DFT results

r²SCAN+rVV10 predicts that a surface Ni atom (bonded to 4 Si, and to Cl of the adsorbate; 0.2 Å above the adsorbate-free surface's top heavy atom) beside reacted SiH2Cl2 (split into ClH2Si (on Ni and Si) and Cl (on Si)) on pristine NiSi(010) in the Pnma setting with b as the smallest lattice parameter (surface concentration Γ = 0.89 nm⁻²) (remark: the thin slab distorts; the surface is metastable, as it has a lower form; other products may be lower) has a shortest Ni–Si bond length of 2.22 angstrom, a Ni-Si bond length (max) of 2.35 angstrom and a Ni(surface)-Cl(adsorbate) bond distance of 2.45 angstrom.